crystal; space group; theory; shear modulus [GPa]; Young's modulus [GPa]
CeNi4B; P6/mmm; r²SCAN; 78; 203
Rb2Hg3F9; P-3m1; r²SCAN; 17; 46
YbIn; Pm-3m; r²SCAN; 24.3; 62
RbNb2WRe3Te6; Pm; r²SCAN; 13; 32